Q: What does DD-PBE0 on HSE06 geometries give for W on In's site in InGaZnO4 (space group P2/m) (Ga and Zn ordered in rows, charge +1, spin 1, on the In site with 6 O at a mean 2.19 Å, about C2h symmetry, nucleus: Zn with 4 O at 1.96 to 2.04 Å, 3.55 Å from the atom with the most spin, mean of 4 alike) (remark: sensitive to the k-mesh; the isotropic part lacks core polarization)?
A: The isotropic ⁶⁷Zn hyperfine coupling a is 2.87 MHz and the axial ⁶⁷Zn hyperfine coupling b (A∥ = a + 2b) is 0.17 MHz.

Q: What does HSE06 give for a Cu-for-Zn substitution next to a Ga-for-Zn substitution in wurtzite OZn (space group P6_3mc) (charge +1, spin 1/2, about C1 symmetry, nucleus: Zn with 4 O at 1.96 to 1.99 Å, 3.17 Å from the atom with the most spin) (remark: the isotropic part lacks core polarization)?
A: The isotropic ⁶⁷Zn hyperfine coupling a is -1.57 MHz and the axial ⁶⁷Zn hyperfine coupling b (A∥ = a + 2b) is -0.20 MHz.